compound & symmetry & system & theory & electronic DOS in a window of about ±0.2 eV centered on the Fermi energy [states/eV per atom] & average v$_F$ [10⁵ m/s] & spin polarization P close to the Fermi level [%] & largest atomic spin magnetic moment [μB] \\
\hline
CrCaO$_2$ & No. 123 & on the lattice of CaCuO2 & DFT-PBEsol & 0.776 & 2.310 & 48.68 & 2.386 \\